[PBEsol] Ni3Pt3CoPd in P-4m2, tetragonal, Cu_Pt (next to 4 Ni, 4 Pd and 4 Pt), x_Cu = 8.33%: density of states N(E) averaged over approximately E_F ± 0.4 eV = 1.292 states/eV per atom, spin polarization around the Fermi energy = -44.64 %, total magnetic moment per cell = 20.47 μ_B, maximum local spin moment = 1.903 μ_B
[PBE] MoSi2 (molybdenum disilicide) in Fmmm, orthorhombic, Mn_Mo, doped at 1 in 9, biaxially strained by +0.75% in the (110) plane: density of states N(E) averaged over approximately E_F ± 0.4 eV = 0.191 states/eV per atom, spin polarization around the Fermi energy = 18.48 %, total magnetic moment per cell = 0.664 μ_B, maximum local spin moment = 0.668 μ_B
[PBEsol] Al4CuAu in I422, tetragonal, Cu_Au×, supercell size: 24 atoms: density of states N(E) averaged over approximately E_F ± 0.4 eV = 0.335 states/eV per atom
[r2SCAN] In2GaTe3 in Immm, neutral Te-on-In antisite, 30-atom cell: density of states N(E) averaged over approximately E_F ± 0.4 eV = 0.385 states/eV per atom
[PBEsol] CaSr3Si8 in C222, orthorhombic (remark: doubtful): density of states N(E) averaged over approximately E_F ± 0.4 eV = 0.284 states/eV per atom
[PBE+D3(BJ)] Cu2CaSrO4 in P4/mmm, tetragonal, V_O×, supercell size: 32 atoms: density of states N(E) averaged over approximately E_F ± 0.4 eV = 0.175 states/eV per atom
[PBE] Ru2TaScSi2 in Pmn2_1, orthorhombic, Ru_Ta×, supercell size: 24 atoms: density of states N(E) averaged over approximately E_F ± 0.4 eV = 0.566 states/eV per atom
[PBEsol] cubic Laves phase Co2Ti: density of states N(E) averaged over approximately E_F ± 0.4 eV = 1.391 states/eV per atom